Calculations on BeS (P-3m1) with sX-LDA yield a calculated electronic band gap of 4.23 eV. Experimentally, BeS (F-43m) has a band gap of 5.5 eV.

With GGA-PBEsol, we obtain for monoclinic ordered Al$_{0.5}$Ga$_{0.5}$SbO$_{4}$ (P2) a calculated electronic band gap of 1.60 eV.